Calculated properties

Compound; Space group; Functional; Result
X1 phase Y2SiO5; -; r2SCAN; "occupation n_4d per Y atom 1.1; mean energy of the filled yttrium 4d states measured from the valence band edge -2.56 eV; occupation n_3p per Si atom 0.9; mean energy of the filled silicon 3p states measured from the valence band edge -3.89 eV; occupation n_2p per O atom 5.0; mean energy of the filled oxygen 2p states measured from the valence band edge -2.14 eV"
hexagonal MgZr2Zn6; P6/mmm, No. 191; r2SCAN; "occupation n_4d per Zr atom 3.7; normalized first moment of the occupied Zr 4d projected density of states about E_F -1.79 eV; occupation n_3d per Zn atom 10; normalized first moment of the occupied Zn 3d projected density of states about E_F -7.41 eV"
hexagonal La3CoIn; P6_3/mmc, No. 194; r2SCAN; "occupation n_5s per In atom 1.2; normalized first moment of the occupied In 5s projected density of states about E_F -5.29 eV; occupation n_5p per In atom 2.2; normalized first moment of the occupied In 5p projected density of states about E_F -1.22 eV"
rhombohedral CuInTe2; R3m, No. 160; r2SCAN+rVV10; "occupation n_3d per Cu atom 9.8; normalized first moment of the occupied Cu 3d projected density of states about E_F -2.55 eV; occupation n_5s per In atom 1.2; normalized first moment of the occupied In 5s projected density of states about E_F -6.88 eV; occupation n_5p per In atom 1.7; occupation n_5s per Te atom 1.7"
tetragonal YPt6Ge; P4/mmm, No. 123; r2SCAN; "occupation n_4p per Ge atom 2.5; normalized first moment of the occupied Ge 4p projected density of states about E_F -5.41 eV"
rhombohedral BaZn3Sb3; R-3, No. 148; r2SCAN+rVV10; "occupation n_5p per Sb atom 4.5; normalized first moment of the occupied Sb 5p projected density of states about E_F -2.05 eV"
Ca2Au4Zn5; Fmmm; r2SCAN; "occupation n_5d per Au atom 9.8; normalized first moment of the occupied Au 5d projected density of states about E_F -4.91 eV; occupation n_3d per Zn atom 10; normalized first moment of the occupied Zn 3d projected density of states about E_F -7.59 eV"
triclinic La2S6O21; P-1, No. 2; r2SCAN; "occupation n_2p per O atom 4.8; mean energy of the filled oxygen 2p states measured from the valence band edge -2.93 eV"
orthorhombic Sc3Rh3Ga8; Immm, No. 71; r2SCAN; "occupation n_3d per Sc atom 1.8; normalized first moment of the occupied Sc 3d projected density of states about E_F -1.97 eV; occupation n_4d per Rh atom 8.4; normalized first moment of the occupied Rh 4d projected density of states about E_F -2.75 eV; occupation n_4s per Ga atom 1.0; normalized first moment of the occupied Ga 4s projected density of states about E_F -7.07 eV"
monoclinic La2Co2Zn; C2/c, No. 15; r2SCAN; "occupation n_5d per La atom 2.6; normalized first moment of the occupied La 5d projected density of states about E_F -1.99 eV; occupation n_4f per La atom 0.2; normalized first moment of the occupied La 4f projected density of states about E_F -1.30 eV; occupation n_3d per Co atom 7.9; normalized first moment of the occupied Co 3d projected density of states about E_F -1.61 eV"
GdAgP4O12; P21/c; r2SCAN; "occupation n_4d per Ag atom 10; mean energy of the filled silver 4d states measured from the valence band edge -0.76 eV; occupation n_5d per Gd atom 1.1; mean energy of the filled gadolinium 5d states measured from the valence band edge -4.73 eV; occupation n_4f per Gd atom 7.0; mean energy of the filled gadolinium 4f states measured from the valence band edge -3.22 eV"
rhombohedral Cu4GeP10; R3m, No. 160; r2SCAN; "occupation n_3p per P atom 3.6; mean energy of the filled phosphorus 3p states measured from the valence band edge -4.56 eV"
orthorhombic Y2(CN2)NCl; Cmmm, No. 65; r2SCAN; "occupation n_4d per Y atom 1.4; mean energy of the filled yttrium 4d states measured from the valence band edge -2.97 eV; occupation n_2p per C atom 1.9; mean energy of the filled carbon 2p states measured from the valence band edge -6.21 eV; occupation n_2p per N atom 4.0; mean energy of the filled nitrogen 2p states measured from the valence band edge -3.43 eV"
hexagonal LaIr6Ge4; P-6m2, No. 187; r2SCAN; "occupation n_5d per La atom 2.2; normalized first moment of the occupied La 5d projected density of states about E_F -3.34 eV; occupation n_4f per La atom 0.2; normalized first moment of the occupied La 4f projected density of states about E_F -2.11 eV; occupation n_5d per Ir atom 8.1; normalized first moment of the occupied Ir 5d projected density of states about E_F -3.14 eV"
tetragonal AgPd3S4; P4_2/m, No. 84; r2SCAN; "occupation n_4d per Ag atom 9.6; normalized first moment of the occupied Ag 4d projected density of states about E_F -4.35 eV; occupation n_4d per Pd atom 8.9; normalized first moment of the occupied Pd 4d projected density of states about E_F -2.75 eV; occupation n_3p per S atom 4.5; normalized first moment of the occupied S 3p projected density of states about E_F -3.70 eV"
orthorhombic Mg2Pd2Sn; Immm, No. 71; r2SCAN; "occupation n_4d per Pd atom 9.5; normalized first moment of the occupied Pd 4d projected density of states about E_F -3.39 eV; occupation n_5s per Sn atom 1.6; normalized first moment of the occupied Sn 5s projected density of states about E_F -7.81 eV; occupation n_5p per Sn atom 3.4; normalized first moment of the occupied Sn 5p projected density of states about E_F -3.38 eV"